Calculated properties

Within DFT-r2SCAN, t-phase ZrO2 (P42/nmc) with 6.25% Al (cation-site basis) and 1.56% compensating O vacancies (O-site basis) (εxx = εyy = 0% referred to the polar phase's (001) plane, this phase's own lowest-energy orientation, one SQS realization, Zr30Al2O63) (remark: not checked against measurements; the tetragonal cell is distorted, and is tetragonal only on average) is found to have an average ion-clamped dielectric constant ε∞ of 4.90.

Within r2SCAN+rVV10, cerium-doped ZrO2, monoclinic P21/c polymorph, 12.5% cation-site doping (zero external stress, random alloy modelled by one Zr28Ce4O64 SQS) (remark: not checked against measurements) is found to have an average ion-clamped dielectric constant ε∞ of 5.08.

Within DFT-r2SCAN, polar orthorhombic (Pca21) ZrO2 with Tb on 6.25% of the cation sites and compensating vacancies on 1.56% of the O sites (stress-free, one quasi-random Zr30Tb2O63 cell) (remark: not checked against measurements) is found to have an average ion-clamped dielectric constant ε∞ of 4.95.

Within r2SCAN+rVV10, Eu-doped monoclinic Hf0.5Zr0.5O2 (P21/c) with Eu on 18.8% of cation sites and charge-compensating vacancies on 4.69% of O sites (zero external stress, random alloy modelled by one Hf13Zr13Eu6O61 SQS) (remark: not checked against measurements) is found to have an average ion-clamped dielectric constant ε∞ of 4.56.

polar o-ZrO2 co-doped on the cation sublattice with Ba (3.12%) and Ta (6.25%) (zero external stress, random alloy modelled by one Zr29Ta2BaO64 SQS) was studied in DFT-PBEsol (remark: not checked against measurements), where its average ion-clamped dielectric constant ε∞ equals 5.56.

Within r2SCAN+rVV10, t-phase Hf0.5Zr0.5O2 (P42/nmc) with 6.25% Lu (cation-site basis) and 1.56% compensating O vacancies (O-site basis) (εxx = εyy = +2% referred to the polar phase's (001) plane, this phase's own lowest-energy orientation, one SQS realization, Hf15Zr15Lu2O63) (remark: not checked against measurements; the tetragonal cell is distorted, and is tetragonal only on average) is found to have an average ion-clamped dielectric constant ε∞ of 4.60.

polar o-ZrO2 co-doped on the cation sublattice with Zn (3.12%) and W (3.12%) (zero external stress, random alloy modelled by one Zr30ZnWO64 SQS) was studied in DFT-r2SCAN (remark: not checked against measurements), where its average ion-clamped dielectric constant ε∞ equals 5.08.

Within DFT-r2SCAN, polar orthorhombic (Pca21) Hf0.5Zr0.5O2 with Si on 3.12% of the cation sites (stress-free, one quasi-random Zr16Hf15SiO64 cell) (remark: not checked against measurements) is found to have an average ion-clamped dielectric constant ε∞ of 4.85.